Computed values

Compound & Space group & Method & Lattice parameter a [Å] & Unit-cell parameter b [Å] & Cell parameter along the c axis [Å] & ρ$_{calc}$ [g/cc] & Mean nearest-neighbour (NN) spacing [Å] & Conventional unit cell angle β [degrees] \\
\hline
Sn$_2$Si$_4$C$_5$Ge & Cm & r²SCAN & 17.34 & 3.343 & 5.946 & 4.925 & 1.977 & 109.4 \\